Computed values

| Compound | Symmetry | Case | Functional | Remark | Result |
|---|---|---|---|---|---|
| yttrium nickel copper arsenide Y2Ni4CuAs3 | P-4m2, #115 | neutral Y_i, 30-atom cell | MS1 | - | average DOS within approximately ±0.4 eV of the Fermi level 0.464 states/eV per atom |
| InBiTe2 | R3m | - | SevenNet-0 (machine-learned potential) | without LO-TO splitting | maximum zone-center phonon frequency (no LO-TO splitting) 111 cm^-1 |
| zirconium gallium antimonide Zr4GaSb | P4/mcc, #124 | neutral H_i, 24-atom cell, from the pure elements | vdW-DF2 | doubtful: it includes the strain energy of another functional's geometry | formation energy E_f -0.47 eV |
| Rb3Mn2Br7 | I4/mmm | (100) surface, 7.9 Å film | DFT (LDA) | not the ground state | maximum local spin moment 4.567 μ_B |
| Zr-Co-Ga compound Zr2CoGa3 | P63/mmc, #194 | (10-10)-oriented surface, 4.5 Å film | MACE-MPA-0 (machine-learned potential) | - | specific surface energy 1.51 J/m² |
| ordered Hf1.5Zr0.5Co | Pmc21, #26 | Ni_Co (next to 5 Hf and 2 Zr), 1 in 8 | DFT-PBEsol | - | substitution energy E_sub -0.04 eV |
| tantalum vanadium carbide Ta4V2C3 | P3m1, #156 | neutral v_Ta (site 2 of 4), 36-atom cell, from the pure elements | SevenNet-0 (machine-learned potential) | - | formation energy E_f 3.77 eV |
| Ti-Mo-Au compound Ti2MoAu | Fm-3m, #225 | (1 1 0)-oriented surface, 8.9 Å film | hybrid DFT (HSE06) | - | computed band gap Eg 0.00 eV |
| CoPtGe2 | P21/m | neutral Ge vacancy (6-fold site), 32-atom cell | DFT-PBEsol | - | average DOS within approximately ±0.4 eV of the Fermi level 0.475 states/eV per atom |
| Y-Co-Sn compound Y3Co2Sn3 | C2/m, #12 | - | AM05 | doubtful: it includes the strain energy of another functional's geometry | heat of formation -0.52 eV atom⁻¹ |
| Rb2S4SeTe | P1, #1 | - | DFT-PBEsol | - | mean high-frequency relative permittivity 7.277; directionally averaged long-wavelength refractive index 2.698 |
| Ag-Cu-Al compound Ag3Cu2Al3 | P3m1, #156 | - | PET-MAD-S 1.6 (machine-learned potential) | - | heat of formation 0.02 eV atom⁻¹ |
| barium silver arsenide BaAg4As2 | P42/mnm, #136 | (0 0 1)-oriented surface, 8.6 Å film | DFT (r2SCAN) | - | average DOS within approximately ±0.2 eV of the Fermi level 0.249 states/eV per atom |
| Pd-Mg compound Pd3Mg | Fmmm, #69 | - | DFT (LDA) | - | average DOS within approximately ±0.4 eV of the Fermi level 0.826 states/eV per atom |
| Fe-Co-Pd compound FeCoPd2 | I4/mmm, #139 | (1 0 0)-oriented surface, 7.5 Å film | DFT (r2SCAN) | doubtful: it includes the strain energy of another functional's geometry | specific surface energy 1.99 J/m² |
| lanthanum tin oxide La6Sn3O2 | I4/mmm, #139 | - | BEEF-vdW | - | average DOS within approximately ±0.4 eV of the Fermi level 0.597 states/eV per atom |
| Ge3Mg2O8 | P63mc, #186 | - | SevenNet-l3i5 (machine-learned potential) | - | elastic tensor component C44 49.86 GPa; Hill-averaged Poisson ratio 0.296 |
| hafnium iron germanide HfFe4Ge6 | I-42m, #121 | (1 0 0)-oriented surface, 9.1 Å film | DFT (LDA) | doubtful: it includes the strain energy of another functional's geometry | specific surface energy 2.45 J/m² |
| MgS3SeZn3 | P3m1, #156 | (11-20)-oriented surface, 7.8 Å film | hybrid DFT (HSE06) | - | mean distance to the closest neighbouring atom 2.319 Å; z_max − z_min of the slab's atomic positions 6.496 Å; shortest interatomic distance 2.250 Å |
| Mg-Pt-Ga compound Mg2Pt3Ga2 | R-3m, #166 | In_Ga, 1 in 14 | hybrid DFT (HSE06) | - | average DOS within approximately ±0.4 eV of the Fermi level 0.199 states/eV per atom |
| Mg3In | P63/mmc | Sn substituting for In, 1 in 12 | DFT-PBEsol | doubtful | substitution energy E_sub -0.18 eV |
| titanium nickel silicide TiNi2Si3 | I4/mmm, #139 | - | r2SCAN+rVV10 | - | average DOS within approximately ±0.4 eV of the Fermi level 0.432 states/eV per atom |
| uranium arsenide UAs | Pm-3m, #221 | (1 1 0)-oriented surface, 14.6 Å film | HSEsol | doubtful: the result may have an error that comes from the set-up or the analysis | maximum local spin moment 2.486 μ_B |
| ordered W0.75Mo0.25O2 | Cm, #8 | neutral V_W (site 1 of 3), 36-atom cell, from the pure elements | DFT (r2SCAN) | - | formation energy E_f 0.40 eV |